Computed values

1. clean Mo(110), AlCl3 adsorbed on a full inhibitor layer of aniline (bound by aniline → C6H6N* + ½ H2; 2.6 per nm²), less one molecule per cell,, 1.54 nm² cell: transition-state theory on r2SCAN+rVV10 (remark: not checked against measurements; with estimated vibrations) k_B T² d ln k_des/dT for molecular desorption at 250 °C 3.21 eV, log10 of the prefactor of molecular desorption in s⁻¹ at 250 °C 16.9, base-10 logarithm of the rate constant for desorption of the intact molecule in s⁻¹ at 150 °C -21.3, base-10 logarithm of the rate constant for desorption of the intact molecule in s⁻¹ at 250 °C -14.0, base-10 logarithm of the rate constant for desorption of the intact molecule in s⁻¹ at 350 °C -9.0
2. clean Cu(111), dicarbonyl(cyclopentadienyl)cobalt adsorbed on a full inhibitor layer of acetylacetone (enol) (bound by Hacac → C5H7O2* + ½ H2; 2.7 per nm²), 1.48 nm² cell: optB88-vdW//r2SCAN+rVV10 (remark: not checked against measurements; the inhibitors move aside, over an unknown barrier) adsorption energy of the intact molecule, negative when bound -0.50 eV
3. distorted cubic TaN(100), bare, reaction [C2H3O2]* + HfCl4 → Cl* + [C2H3O2]HfCl3* at a full inhibitor layer of acetic acid (bound by AcOH → C2H3O2* + ½ H2; 5.2 per nm²), 1.54 nm² cell: r2SCAN+rVV10 (remark: the ideal slab's distortion is peculiar to this cell) Bader charge of the reacting Ta atom at the transition state 2.03 e, Bader charge of the reacting O atom at the transition state -1.27 e, Bader charge of the reacting Hf atom at the transition state 2.41 e, Bader charge of the reacting Cl atom at the transition state -0.56 e
4. dried amorphous SiO2, with strained, exposed Si and 1.4 free OH per nm², bis(ethylcyclopentadienyl)ruthenium adsorbed on a full inhibitor layer of aniline (bound by aniline → C6H6N* + H*; 1.4 per nm²), 1.45 nm² cell: HSE06-D3(BJ)//r2SCAN+rVV10 (remark: not checked against measurements; one patch of a glass that a learned potential made; the slab has a lower form) adsorption energy of the intact molecule, negative when bound -1.06 eV